When C10H4F2O2S (Pnma) (at 6 GPa) is calculated with TASK, the hole mass (harmonic mean over directions) is 3.014 m_e.
We ran optB88-vdW on Cs2CrBr6 (cesium chromium bromide) (#225) (+1% uniaxial strain along [110]) and found that its volume is 31.6 Å³/atom.
We ran PBEsol on HgPbSSe (#8) and found that its volume is 25.2 Å³/atom.
We ran PBEsol on MnRh2Ga intermetallic (#225) (spins up-up-down-down) and found that its net moment is 0.00 μB/atom.